Nb₂Te in P4/nmm, no. 129 by r²SCAN+rVV10+SOC → density of states within about 0.4 eV of the Fermi level 0.630 states/eV per atom
Ni₂RhTi in P4/mmm, no. 123 by LDA → density of states within about 0.4 eV of the Fermi level 0.878 states/eV per atom, spin polarisation near the Fermi level -2.21 %, largest spin moment on one atom 0.038 μB
ReO3 in P4/mmm by LDA → density of states within about 0.4 eV of the Fermi level 0.206 states/eV per atom, energy relative to the Pm-3m structure -3.40 meV/atom
Zr₂Sc₈CdMg in I4/mmm, no. 139, +0.8% equibiaxial strain in (110) by HISS → density of states within about 0.4 eV of the Fermi level 0.970 states/eV per atom, energy relative to the unstrained cell 1.403 meV/atom, mean in-plane stress, positive in tension 1.160 GPa
ZrGe in P2₁/m, no. 11 by rev-vdW-DF2 → density of states within about 0.4 eV of the Fermi level 0.380 states/eV per atom
La6Zn4AlIn in I4/mmm by HISS → density of states within about 0.4 eV of the Fermi level 0.752 states/eV per atom
Si₅Se₇ in C2/m, no. 12 by HSE06 (remark: doubtful: it relaxed to a cell whose proportions differ from the given one's by over 8%) → density of states within about 0.4 eV of the Fermi level 0.137 states/eV per atom
ZrSi₅C₄Ge₂ in P3m1, no. 156 by r2SCAN → density of states within about 0.4 eV of the Fermi level 0.230 states/eV per atom
Pd₃Ir₂ in C2/m, no. 12 by r2SCAN → density of states within about 0.4 eV of the Fermi level 1.206 states/eV per atom
Nb₂Ta in P4/mmm, no. 123 by HSE06 → density of states within about 0.4 eV of the Fermi level 1.161 states/eV per atom, highest zone-centre vibration of the computed cell 205.5 cm⁻¹
InRh₂Fe in R-3m, no. 166, -1% equibiaxial strain in (0001) by PBEsol+SOC (remark: not the ground state) → density of states within about 0.4 eV of the Fermi level 0.948 states/eV per atom, largest spin moment on one atom 3.235 μB, largest orbital moment on one atom, in size 0.083 μB
TaW₃ in R-3m, no. 166, at the lattice parameters of W₃Fe by HISS → density of states within about 0.4 eV of the Fermi level 0.283 states/eV per atom
Sn₄In₂Pd₃Ni₃ in Imm2, no. 44 by PBEsol → density of states within about 0.4 eV of the Fermi level 0.405 states/eV per atom, shear modulus (Hill average) 46.10 GPa, Young's modulus (Hill average) 122.9 GPa, highest zone-centre vibration of the computed cell 243.1 cm⁻¹, energy of mixing from Ni3InSn2 and Pd3InSn2 in the P6/mmm structure 24.94 meV/atom, Poisson's ratio (Hill average) 0.333
Ga₅Ni₂La in Immm, no. 71 by r2SCAN → density of states within about 0.4 eV of the Fermi level 0.324 states/eV per atom, highest zone-centre vibration of the computed cell 321.6 cm⁻¹
Pb₂SnBa₆Ge₃ in C2, no. 5 by LDA → density of states within about 0.4 eV of the Fermi level 0.481 states/eV per atom
Co₄Ca₄BCSi₂ in C2/m, no. 12 by N12 → density of states within about 0.4 eV of the Fermi level 0.493 states/eV per atom, energy of mixing from Ca2Co2CSi and Ca2Co2BSi in the Immm structure 0.311 meV/atom
SnCoGe in F-43m, no. 216 by HSE06 → density of states within about 0.4 eV of the Fermi level 0.465 states/eV per atom, highest zone-centre vibration of the computed cell 220.2 cm⁻¹, energy of mixing from CoSn2 and CoGe2 in the Fm-3m structure 55.65 meV/atom
Ru₆Zr₂HfSc₃ in Immm, no. 71 by r²SCAN+rVV10 → density of states within about 0.4 eV of the Fermi level 0.467 states/eV per atom, energy of mixing from ScZrRu2 and ScHfRu2 in the Fm-3m structure -0.012 meV/atom
W₅Nb in P-1, no. 2 by r2SCAN → density of states within about 0.4 eV of the Fermi level 0.379 states/eV per atom, highest zone-centre vibration of the computed cell 278.1 cm⁻¹
Zn₃Pt₃Zr₂Hf in Amm2, no. 38 by PBEsol → density of states within about 0.4 eV of the Fermi level 0.615 states/eV per atom, highest zone-centre vibration of the computed cell 213.5 cm⁻¹, energy of mixing from ZrPtZn and HfPtZn in the P-62m structure -0.157 meV/atom
Fe₂MgO₃ in Immm, no. 71 by PBEsol → density of states within about 0.4 eV of the Fermi level 0.441 states/eV per atom, spin polarisation near the Fermi level -78.24 %, largest spin moment on one atom 3.493 μB
rock-salt HfN in Fm-3m by SCAN → density of states within about 0.4 eV of the Fermi level 0.289 states/eV per atom
ZrHf₂N₂ in C2/m, no. 12 by HSE12+SOC → density of states within about 0.4 eV of the Fermi level 0.223 states/eV per atom
BiCdAs in P3m1, no. 156 by HSE06 → density of states within about 0.4 eV of the Fermi level 0.337 states/eV per atom